Computed values

[DFT-LDA] HfFeRhAl (space group F-43m), (110) surface, 10.8 Å film (remark: doubtful: it includes the strain energy of another functional's geometry): specific surface energy = 2.72 J/m²
[SevenNet-0+D3(BJ) (machine-learned potential)] Cu2GeSeS2 (space group Cc): polycrystalline shear wave velocity = 1.859 km s⁻¹, Debye temperature from elastic wave velocities = 234.6 K